r2SCAN+rVV10 predicts that BrLaSe in P2₁/c, #14 has a share of the heat-carrying phonons' scattering that is by four-phonon collisions at 300 K by the Boltzmann equation in r2SCAN of 14 % and a lattice thermal conductivity in its best direction at 300 K by the Boltzmann equation in r2SCAN of 1.51 W/(m K).
r2SCAN predicts that CaYH3F in R3m has a formation energy of -1.5 eV per atom.